Simulation summary

crystal, system, method, remark, bond cleavage energy at 0 K [eV]
dissociation of gaseous SbH into Sb and H atoms, -, r2SCAN-D4//ωB97X-D3(BJ), not checked against measurements, 2.53
gas-phase dissociation Al(iPr)2 → Al(iPr) + iPr, -, PBE0-D3(BJ)//ωB97X-D3(BJ), not checked against measurements, 1.50
reaction GeCl(OH)2(g) → GeCl(OH)(g) + OH(g), -, CCSD(T)//ωB97X-D3(BJ), not checked against measurements, 2.10
gas-phase dissociation Hmmp → CH3OCH2C(CH3)OH + CH3, parent molecule: 1-methoxy-2-methyl-2-propanol, ωB97M-V//ωB97X-D3(BJ), not checked against measurements, 3.62
gas-phase dissociation Te(OH)(OiPr) → Te(OiPr) + OH, -, ωB97M-V//ωB97X-D3(BJ), not checked against measurements, 2.82
the gas-phase dissociation ScHEt2 → ScEt2 + H, -, CCSD(T)//ωB97X-D3(BJ), not checked against measurements, 3.35
reaction SiH2FI(g) → SiHFI(g) + H(g), -, ωB97M-V//ωB97X-D3(BJ), not checked against measurements, 3.89
gas-phase dissociation TaCl3(NEtMe) → TaCl2(NEtMe) + Cl, -, ωB97M-V//ωB97X-D3(BJ), not checked against measurements; a ground state's spin is unsure; spin-contaminated, 4.61
gas-phase dissociation SiI(NMe2) → SiI + NMe2, -, PBE0-D3(BJ)//ωB97X-D3(BJ), not checked against measurements, 3.77
reaction Ni(CO)3(PF3)(g) → Ni(CO)3(g) + PF3(g), -, r2SCAN-D4//ωB97X-D3(BJ), not checked against measurements, 1.33
gas-phase dissociation acnac → CH3C(O)CHC(CH3)NCH2 + H, parent molecule: the neutral radical of the 4-methylamino-3-penten-2-onato ligand, CCSD(T)//ωB97X-D3(BJ), not checked against measurements, 1.88
reaction GeOI2(g) → GeOI(g) + I(g), -, r2SCAN-D4//ωB97X-D3(BJ), not checked against measurements, 2.03
reaction HfF4(NH3)(g) → HfF4(g) + NH3(g), -, ωB97M-V//ωB97X-D3(BJ), not checked against measurements, 1.03
gas-phase dissociation SiCpCl2 → SiCl2 + Cp, -, B2GP-PLYP-D3(BJ)//ωB97X-D3(BJ), not checked against measurements, 1.38
reaction TaF4(NCO)(g) → TaF4(g) + NCO(g), -, ωB97M-V//ωB97X-D3(BJ), not checked against measurements, 4.55
reaction CF3CF2CHF2(g) → CHF2CFCF3(g) + F(g), "parent molecule: 1,1,1,2,2,3,3-heptafluoropropane", r2SCAN-D4//ωB97X-D3(BJ), not checked against measurements, 4.81